{"formula": "amorphous Ta₂O₅ surface with an OH density of 4.7 nm⁻²", "case": "reaction [C4H9O3P]H* + Ru(EtCp)2 → [C4H9O3P]Ru(EtCp)* + EtCpH (Ru(EtCp)2 = bis(ethylcyclopentadienyl)ruthenium) at a full inhibitor layer of butylphosphonic acid (bound by BuPO3H2 + OH* → PC4H10O3* + H2O; 4.7 per nm²), less one molecule per cell,, 1.27 nm² periodic slab, gas held at 10 Pa", "xc": "transition-state theory on ωB97M-V//r²SCAN+rVV10", "remark": "not checked against measurements; one patch of a glass that a learned potential made; the reference layer relaxed to a lower form; the separated products may be too high; the slab has a lower form; with estimated vibrations", "Arrhenius-form activation energy for release of the gaseous product from the surface at 250 °C [eV]": 1.39, "log10(k_des/s⁻¹) of the gaseous product at 250 °C": 6.2}
{"formula": "β-Si3N4(0001) with 6.0 OH and 6.0 NH per nm²", "case": "reaction Mo(cht)(CO)3 → Mo(cht)(CO)2* + CO (Mo(cht)(CO)3 = tricarbonyl(cycloheptatriene)molybdenum), 1.50 nm² cell, gas at 10 Pa", "xc": "transition-state theory on rev-vdW-DF2//r²SCAN+rVV10", "remark": "not checked against measurements; the slab has a lower form", "Arrhenius-form activation energy for release of the gaseous product from the surface at 250 °C [eV]": 0.06, "log10(k_des/s⁻¹) of the gaseous product at 250 °C": 13.0}
{"formula": "amorphous Al₂O₃ surface with an OH density of 7.2 nm⁻²", "case": "reaction O-H* + SiH2Cl2 → O-SiH2Cl* + HCl, 1.11 nm² periodic slab, gas held at 10 Pa", "xc": "transition-state theory on rev-vdW-DF2//r²SCAN+rVV10", "remark": "not checked against measurements; one patch of a glass that a learned potential made; other bonds change too; the slab has a lower form", "Arrhenius-form activation energy for release of the gaseous product from the surface at 250 °C [eV]": 0.35, "log10(k_des/s⁻¹) of the gaseous product at 250 °C": 11.7}
{"formula": "amorphous SiO₂ surface with an OH density of 4.1 nm⁻²", "case": "reaction O-H* + MoOCl4 → O-MoOCl3* + HCl, 1.45 nm² periodic slab, gas held at 10 Pa", "xc": "transition-state theory on ωB97M-V//r²SCAN+rVV10", "remark": "not checked against measurements; one patch of a glass that a learned potential made; the slab has a lower form", "Arrhenius-form activation energy for release of the gaseous product from the surface at 250 °C [eV]": 0.31, "log10(k_des/s⁻¹) of the gaseous product at 250 °C": 12.8}
{"formula": "amorphous TiO₂ surface with an OH density of 4.1 nm⁻²", "case": "reaction C4H12NOSi* + H2O → C4H13NOSi + OH* at a full inhibitor layer of bis(dimethylamino)dimethylsilane (bound by SiMe2(NMe2)2 + H* → SiC4H12N* + C2H7N; 2.0 per nm²), 1.46 nm² periodic slab, gas held at 10 Pa", "xc": "transition-state theory on rev-vdW-DF2//r²SCAN+rVV10", "remark": "r2SCAN+rVV10 missed its lab check on layers' densities and losses; one patch of a glass that a learned potential made", "Arrhenius-form activation energy for release of the gaseous product from the surface at 250 °C [eV]": 1.21, "log10(k_des/s⁻¹) of the gaseous product at 250 °C": 8.9}
{"formula": "bare W(110) surface", "case": "reaction [C2H6N]* + HfI4 → I* + [C2H6N]HfI3 at a full inhibitor layer of bis(dimethylamino)dimethylsilane (bound by SiMe2(NMe2)2 → SiC4H12N* + C2H6N*; 1.3 per nm²), 1.48 nm² periodic slab, gas held at 10 Pa", "xc": "transition-state theory on r²SCAN+rVV10", "remark": "not checked against measurements; with estimated vibrations", "Arrhenius-form activation energy for release of the gaseous product from the surface at 250 °C [eV]": 0.67, "log10 A (s⁻¹) for desorption of the gaseous product at 250 °C": 19.2, "log10(k_des/s⁻¹) of the gaseous product at 250 °C": 12.7}
{"formula": "amorphous HfO₂ surface with an OH density of 6.7 nm⁻²", "case": "reaction O-H* + Ru(EtCp)(NC4H4) → O-Ru(EtCp)* + pyrrole (Ru(EtCp)(NC4H4) = (ethylcyclopentadienyl)(pyrrolyl)ruthenium), 1.19 nm² periodic slab, gas held at 10 Pa", "xc": "transition-state theory on r²SCAN+rVV10", "remark": "not checked against measurements; one patch of a glass that a learned potential made", "Arrhenius-form activation energy for release of the gaseous product from the surface at 250 °C [eV]": 0.61, "log10 A (s⁻¹) for desorption of the gaseous product at 250 °C": 17.4, "log10(k_des/s⁻¹) of the gaseous product at 250 °C": 11.6}
{"formula": "amorphous InGaZnO₄ surface with an OH density of 6.9 nm⁻²", "case": "reaction O-H* + Hf(NMe2)4 → O-Hf(NMe2)3* + HNMe2 (Hf(NMe2)4 = tetrakis(dimethylamido)hafnium), 1.16 nm² periodic slab, gas held at 10 Pa", "xc": "transition-state theory on rev-vdW-DF2//r²SCAN+rVV10", "remark": "not checked against measurements; a lower, reacted state exists; one patch of a glass that a learned potential made; the slab has a lower form", "Arrhenius-form activation energy for release of the gaseous product from the surface at 250 °C [eV]": 0.67, "log10(k_des/s⁻¹) of the gaseous product at 250 °C": 12.2}
{"formula": "clean TiN(100) surface", "case": "reaction [C2H5O]* + Mo(PhEt)2 → [C2H5O]Mo(PhEt)* + PhEt (Mo(PhEt)2 = bis(ethylbenzene)molybdenum) at a full inhibitor layer of ethanol (bound by EtOH → C2H5O* + ½ H2; 6.7 per nm²), less one molecule per cell,, 1.78 nm² periodic slab, gas held at 10 Pa", "xc": "transition-state theory on optB88-vdW//r²SCAN+rVV10", "remark": "not checked against measurements; the separated products may be too high; with estimated vibrations", "Arrhenius-form activation energy for release of the gaseous product from the surface at 250 °C [eV]": 0.58, "log10(k_des/s⁻¹) of the gaseous product at 250 °C": 10.5}
{"formula": "hydroxylated m-ZrO₂(1̄11), bridging OH coverage 4.5 nm⁻²", "case": "reaction [C4H9S]* + MoCl5 → Cl* + [C4H9S]MoCl4 at a full inhibitor layer of butanethiol (bound by BuSH + OH* → C4H9S* + H2O; 3.0 per nm²), less one molecule per cell,, 1.33 nm² periodic slab, gas held at 10 Pa", "xc": "transition-state theory on rev-vdW-DF2//r²SCAN+rVV10", "remark": "not checked against measurements; in the adsorbed product the ligand only bridges to the surface; with estimated vibrations", "Arrhenius-form activation energy for release of the gaseous product from the surface at 400 °C [eV]": 1.49, "log10(k_des/s⁻¹) of the gaseous product at 400 °C": 8.4}
{"formula": "amorphous WO₃ with 4.1 OH/nm² (model of the native oxide on W)", "case": "reaction O-H* + Hf(MeCp)2Me2 → O-Hf(MeCp)2Me* + CH4 (Hf(MeCp)2Me2 = dimethylbis(methylcyclopentadienyl)hafnium), 1.46 nm² periodic slab, gas held at 10 Pa", "xc": "transition-state theory on HSE06-D3(BJ)//r²SCAN+rVV10", "remark": "not checked against measurements; one patch of a glass that a learned potential made", "Arrhenius-form activation energy for release of the gaseous product from the surface at 250 °C [eV]": 0.09, "log10(k_des/s⁻¹) of the gaseous product at 250 °C": 12.4}
{"formula": "OH-terminated wz-CoO(0001), 5.7 bridge-bonded OH per nm², a model for cobalt's native oxide", "case": "reaction OH* + aniline → NHPh* + H2O, 1.40 nm² periodic slab, gas held at 10 Pa", "xc": "transition-state theory on HSE06-D3(BJ)//r²SCAN+rVV10", "remark": "not checked against measurements", "Arrhenius-form activation energy for release of the gaseous product from the surface at 250 °C [eV]": 0.88, "log10(k_des/s⁻¹) of the gaseous product at 250 °C": 8.0}